Simulation summary

| Crystal | Symmetry | Method | Volume [Å³ per atom] |
|---|---|---|---|
| tetragonal AgH4F5 | I41/a | r²SCAN | 10.9 |